DFT results

clean Ni(111) single-crystal surface, ordered monolayer of the carboxylic acid C3H6O2 (R-COOH → RCOO* + ½ H2, R = ethyl), 3.85 molecules/nm², 1 per cell
functional: rev-vdW-DF2
number of adsorbate–surface bonds averaged over the molecules: 2 per molecule
mean bond length between adsorbate O and surface Ni: 1.94 Å

clean Ir(111) single-crystal surface, ordered monolayer of the carboxylic acid C13H10O2 (R-COOH → RCOO* + ½ H2, R = biphenyl-4-yl), 5.24 molecules/nm², 2 per cell
functional: rev-vdW-DF2
number of adsorbate–surface bonds averaged over the molecules: 2 per molecule
mean bond length between adsorbate O and surface Ir: 2.11 Å